Calculated properties

formula; symmetry; method; result
rhombohedral Sc4Pt3In; R-3m, no. 166; AM05; DOS within ~0.2 eV of EF 0.678 states/eV per atom
monoclinic Au4Ga4TeSe7; Pm, no. 6; SevenNet-l3i5 (machine-learned potential); enthalpy of formation -0.36 eV/atom